DFT results

When Si (Fd-3m) is measured, the smallest direct gap is 3.4 eV (300 K). According to hybrid DFT (HSE06), diamond cubic Si (Fd-3m) has a computed lowest direct band-gap energy E_dir of 3.308 eV.
At the PET-MAD-S 1.6 (machine-learned potential) level, Hf1 O8 Sn3 (Pmmm, #47) (+1.5% shear, axes [100] and [001]) shows an elastic strain energy of 0.768 meV/atom and a shear stress τ of 1.400 GPa.
At the PET-MAD-S 1.6 (machine-learned potential) level, SiGe (Imm2) (-0.8% uniaxial strain along [100]) shows an average volume per atom of 21 Å^3/atom.
At the PBE+SOC level, Ga1 Ge2 Sb1 Te5 (P3m1, #156) shows a computed band gap Eg of 0.0 eV.